Simulation summary

| formula | symmetry | theory | remark | ΔE_f [eV atom⁻¹] |
|---|---|---|---|---|
| rhombohedral MnSnTi2O6 | R3 | PBE | doubtful: it includes the strain energy of another functional's geometry | -2.22 |
| hexagonal WReS2Se2 | P-6m2 | LDA | doubtful: it includes the strain energy of another functional's geometry | -0.52 |
| cubic MnAg | Pm-3m | r2SCAN | not the ground state | 0.07 |
| trigonal SnZn2S3 | P3m1 | MACE-MPA-0 (machine-learned potential) | - | -0.59 |
| rhombohedral Zn2WGeO6 | R3 | PBEsol | - | -1.64 |
| trigonal Mo2S3Te | P3m1 | PBE | doubtful: it includes the strain energy of another functional's geometry | -0.65 |
| SnAs2Se2Te2 | R3m | rev-vdW-DF2 | - | -0.16 |
| TiCrSb2 | P-3m1 | SevenNet-l3i5 (machine-learned potential) | - | -0.24 |
| monoclinic Mg2Zn5O7 | Cm | SevenNet-0 (machine-learned potential) | - | -1.81 |
| CdPbO2 | P21/m | PBE+D3(BJ) | - | -0.94 |
| trigonal Cu3Co2Ni | P-3m1 | PBEsol | - | 0.22 |
| rhombohedral Ga3Al2N3As2 | R3m | LDA | - | -0.45 |
| rhombohedral CaNTe3 | R-3 | r2SCAN | doubtful: it includes the strain energy of another functional's geometry | -0.17 |
| BiTaC2 | P3m1 | PBE+D3(BJ) | - | 0.76 |
| orthorhombic InGa2Sb3 | Imm2 | LDA | - | -0.10 |
| trigonal Mo3RuPt2Si3 | P3m1 | WC | doubtful: it includes the strain energy of another functional's geometry | -0.12 |